Simulation summary

According to PBEsol on r²SCAN+rVV10 geometries, a free-standing (011) film of 8 cation layers cut from non-polar orthorhombic (Pbcn) Hf0.5Zr0.5O2 (indexed on a 4.9 × 5.7 × 5.2 Å cell, Hf and Zr in alternate planes, with 2 H2O taken up on each face per 38 Å² cell) (remark: not checked against measurements; it may have no barrier to the lower form; only metastable) has a total energy referenced to the bulk monoclinic (P21/c) crystal and isolated H2O molecules at T = 0 K of 237.0 meV per cation.